Computed values

r2SCAN+rVV10//rev-vdW-DF2 gives CH₃NH₂(ads) → CH₃(ads) + NH₂(ads) on Mo(321) (remark: not checked against measurements) a ΔE_rxn (species adsorbed separately) of -2.00 eV.
rev-vdW-DF2 predicts that the surface reaction Mo(NH)Br₂(ads) → MoNBr₂(ads) + H(ads) on the Mo/N-terminated (001) plane of β-Mo₂N (remark: this method puts whole depositions too far uphill) has a ΔE_rxn (species adsorbed separately) of -0.17 eV.
optB88-vdW//rev-vdW-DF2 predicts that the reaction SiCl2CH3* → SiClCH3* + Cl* on Si-terminated Mo3Si(110) (remark: not checked against measurements) has a ΔE_rxn (species adsorbed separately) of 0.07 eV.
ωB97M-V//r2SCAN+rVV10 predicts that the reaction Ge-H* + HfCl4 → Ge-Cl* + HfHCl3 on Si₀.₅Ge₀.₅(100)-(2×1) slab with one H adsorbed on each atom of the surface dimers (cell footprint 1.22 nm²) (remark: not checked against measurements; one random arrangement of the alloy) has a reaction energy with the products still adsorbed, referenced to the separated reactants of 0.41 eV, a reaction energy from the separated reactants to the separated products of 1.26 eV and a by-product desorption energy of 0.86 eV.
optB88-vdW//rev-vdW-DF2 gives the reaction Ru(Me-amd)(CO)* → Ru(CO)* + Me-amd* on Ru(10-15) (Me-amd: N,N'-dimethylacetamidinate) (remark: this method puts whole depositions too far uphill) a ΔE_rxn (species adsorbed separately) of -0.25 eV.
HSE06-D3(BJ)//r2SCAN+rVV10 gives the reaction N-[C4H8O]* + Hf(NEtMe)4 → N-Hf(NEtMe)3* + [C4H8O]NEtMe* (Hf(NEtMe)4 = tetrakis(ethylmethylamido)hafnium) at a full inhibitor layer of butanal (bound by butanal → C4H8O*; 0.9 per nm²) on a-Si₃N₄ slab terminated by NH₂ (4.3 nm⁻²) and NH (4.3 nm⁻²) (cell footprint 1.16 nm²) (remark: not checked against measurements; its edge-sharing tetrahedra may be unusually reactive; one patch of a glass that a learned potential made; the slab has a lower form) a reaction energy with the products still adsorbed, referenced to the separated reactants of -0.23 eV.
RPBE//rev-vdW-DF2 gives the reaction Rh(cyclo[CCH2CH2CHCHCH2CH2CH])(Cp)* → Rh(Cp)* + cyclo[CCH2CH2CHCHCH2CH2CH]* on Rh(211) (remark: this method puts whole depositions too far uphill) a ΔE_rxn (species adsorbed separately) of -0.41 eV.
r2SCAN+rVV10//rev-vdW-DF2 predicts that the reaction AlH3Cl* → AlH2Cl* + H* on Al-terminated γ-TiAl(110) (remark: this method puts whole depositions too far uphill; a bond is so stretched that an adsorbate may be little more than its pieces; the slab's lower magnetic state isn't used) has a ΔE_rxn (species adsorbed separately) of -0.31 eV.
RPBE//rev-vdW-DF2 predicts that the reaction SiH3Br* → SiH3* + Br* on Si-terminated tetragonal MoSi2(112) (remark: not checked against measurements) has a ΔE_rxn (species adsorbed separately) of -1.27 eV.
RPBE//r2SCAN+rVV10 gives the ligand transfer F* + SiCl4 → Cl* + SiFCl3, which hands Cl to a top Hf atom (originally bonded to 5 F and 3 O; already with 2 Cl in place of as many F; already 2.8 Å from its original site) on fluorinated monoclinic HfO₂(1̄11) surface at a F coverage of 18.3 nm⁻² (simulation cell with a 1.31 nm² cross-section parallel to the surface) (remark: not checked against measurements; other bonds change too; the starting surface has a lower form; the surface is metastable, as it has a lower form) a reaction energy from the separated reactants to the separated products of 0.14 eV and an E_des of the gaseous product of -0.21 eV.
rev-vdW-DF2//r2SCAN+rVV10 gives the reaction O-H* + Ru(tmm)(CO)3 → O-Ru(CO)3(tmm·H)* (Ru(tmm)(CO)3 = tricarbonyl(trimethylenemethane)ruthenium) at a full inhibitor layer of 2,2,6,6-tetramethyl-3,5-heptanedione (enol) (bound by Hthd + OH* → C11H19O2* + H2O; 1.4 per nm²) on amorphous SiO₂ with 4.1 OH/nm² (cell footprint 1.45 nm²) (remark: not checked against measurements; one patch of a glass that a learned potential made; the reference layer relaxed to a lower form; the slab has a lower form) a reaction energy with the products still adsorbed, referenced to the separated reactants of 0.76 eV.
ωB97M-V//r2SCAN+rVV10 with a CCSD(T) cluster correction predicts that the reaction H* + H* → H2(g) (recombinative desorption) with one atom from each of two neighbouring top atoms that aren't dimerised (SiH-H and SiH-H) on H-covered Si(001)-2×1, strained by +1.5% in its plane (2.44 nm² cell) (remark: not checked against measurements) has an overall reaction energy, products separated of 0.30 eV, an E_rxn, adsorbed final state, no desorption of 0.28 eV and a product desorption energy of 0.02 eV.